| compound | space group | system | theory | remark | result |
|---|---|---|---|---|---|
| Cd₂Bi₂O₇ | Fd3̄m, no. 227 | lattice parameters set to Cd₂Sb₂O₇ values | PBE | - | average nearest-neighbor distance 2.113 Å; average of the 6 shortest interatomic distances from the Bi site 2.057 Å |
| HfSnSe₂Te₂ | - | ultrathin sheet, biaxial strain ε∥ = -0.5% | PBEsol | - | average nearest-neighbor distance 2.723 Å; thickness d from the bottommost to the topmost atom 3.418 Å; smallest first-neighbour distance of tellurium 2.900 Å; first-shell Te bond distance (max.) 2.945 Å |
| MnBi₂Te₄ | - | ultrathin sheet, biaxial strain ε∥ = +0.8% | PBEsol | - | average nearest-neighbor distance 2.959 Å; thickness d from the bottommost to the topmost atom 10.67 Å; smallest first-neighbour distance of tellurium 2.882 Å; first-shell Te bond distance (max.) 3.017 Å |
| NaCl-type SnP | - | uniaxial strain ∥ [001]: +4.5%, transverse dimensions constant | PBEsol | - | average nearest-neighbor distance 2.757 Å; smallest first-neighbour distance of phosphorus 2.757 Å; first-shell P bond distance (max.) 2.881 Å |
| ordered Zr₀.₄Ti₀.₆N | C2/m, no. 12 | +1.5% biaxial strain in (001), no Poisson relaxation | PBE | - | average nearest-neighbor distance 2.157 Å; smallest first-neighbour distance of titanium 2.138 Å; first-shell Ti bond distance (max.) 2.274 Å |
| PtPd2NiSi4 | Pm | +2% uniaxial strain along [100], other dimensions held | PBEsol | - | average nearest-neighbor distance 2.383 Å; smallest first-neighbour distance of palladium 2.423 Å; first-shell Pd bond distance (max.) 2.891 Å |
| ordered Ge₀.₁₂₅Si₀.₈₇₅ | R3, no. 146 | -1.5% biaxial strain in (0001), no Poisson relaxation | PBEsol | - | average nearest-neighbor distance 2.345 Å; smallest first-neighbour distance of silicon 2.336 Å; first-shell Si bond distance (max.) 2.400 Å |
| ordered FeS₀.₂₅Te₀.₇₅ | Pmm2, no. 25 | +2% biaxial strain in (100), no Poisson relaxation | PBEsol | doubtful | average nearest-neighbor distance 2.356 Å; smallest first-neighbour distance of tellurium 2.487 Å; first-shell Te bond distance (max.) 2.557 Å |
| BiAs | R3m | on the lattice of BiSb | PBE | - | average nearest-neighbor distance 2.928 Å; average of the 3 shortest interatomic distances from the As site 2.928 Å |
| TaTi₂C₃ | Immm, no. 71 | +6.75% shear, axes [001] and [100] | PBE | - | average nearest-neighbor distance 2.104 Å; smallest first-neighbour distance of titanium 2.089 Å; first-shell Ti bond distance (max.) 2.273 Å |
| CoNiSi₄ | C2/m, no. 12 | +4.5% shear, axes [010] and [001] | PBEsol | - | average nearest-neighbor distance 2.284 Å; smallest first-neighbour distance of cobalt 2.274 Å; first-shell Co bond distance (max.) 2.328 Å |
| NaCl-type GaN | - | -4.5% biaxial strain in (001), no Poisson relaxation | PBE | - | average nearest-neighbor distance 2.041 Å; smallest first-neighbour distance of gallium 2.041 Å; first-shell Ga bond distance (max.) 2.137 Å |
| Hf3Si3N8 | R-3m | on the lattice of Ge3Si3N8 | PBE | - | average nearest-neighbor distance 1.794 Å; average of the 6 shortest interatomic distances from the Hf site 2.062 Å |
| In₂GaAl₂P₅ | Cm, no. 8 | -3% biaxial strain in (001), no Poisson relaxation | PBE | - | average nearest-neighbor distance 2.372 Å; smallest first-neighbour distance of aluminum 2.326 Å; first-shell Al bond distance (max.) 2.364 Å |
| LaAgTa₂O₇ | I4̄m2, no. 119 | uniaxial strain ∥ [110]: +2%, transverse dimensions constant | PBE | - | average nearest-neighbor distance 2.061 Å; smallest first-neighbour distance of oxygen 1.813 Å; first-shell O bond distance (max.) 2.240 Å |
| Y₃Ga₂Al₃N₈ | Cm, no. 8 | lattice parameters set to Y₃Sc₂Al₃N₈ values | PBEsol | - | average nearest-neighbor distance 2.124 Å; average of the 6 shortest interatomic distances from the Ga site 2.236 Å |
| TaHfSe₄ | P6̄m2, no. 187 | lattice parameters set to TaMoSe₄ values | PBE+D3(BJ) | - | average nearest-neighbor distance 2.599 Å; average of the 6 shortest interatomic distances from the Hf site 2.620 Å |
| Rb₅SeCl₃ | P6̄2m, no. 189 | lattice parameters set to K₅SeCl₃ values | LDA | - | average nearest-neighbor distance 2.991 Å; mean first-shell distance at the Rb site 3.063 Å |
| PbSiO3 | Pm-3m | +1.6% biaxial strain in the (111) plane, other dimensions held | PBE | - | average nearest-neighbor distance 2.048 Å; smallest first-neighbour distance of lead 2.664 Å; first-shell Pb bond distance (max.) 2.692 Å |
| YSmCuO₄ | I4mm, no. 107 | lattice parameters set to LaSmCuO₄ values | PBE | - | average nearest-neighbor distance 2.168 Å; average of the 4 shortest interatomic distances from the Y site 2.280 Å |
| CdIn₂Se₂Te₂ | C2, no. 5 | uniaxial strain ∥ [100]: +3%, transverse dimensions constant | PBE | - | average nearest-neighbor distance 2.721 Å; smallest first-neighbour distance of tellurium 2.832 Å; first-shell Te bond distance (max.) 2.863 Å |
| CdIn₂Te₄ | I4̄, no. 82 | lattice parameters set to CdGa₂Te₄ values | LDA | - | average nearest-neighbor distance 2.740 Å; average of the 4 shortest interatomic distances from the In site 2.748 Å |
| Lu2Zn17 | R-3m | +2.4% biaxial strain in the (0001) plane, other dimensions held | PBEsol | - | average nearest-neighbor distance 2.594 Å; smallest first-neighbour distance of zinc 2.535 Å; first-shell Zn bond distance (max.) 3.158 Å |
| La2TiO5 | Pnma | +2% biaxial strain in the (001) plane, other dimensions held | PBEsol | - | average nearest-neighbor distance 2.072 Å; smallest first-neighbour distance of lanthanum 2.366 Å; first-shell La bond distance (max.) 2.585 Å |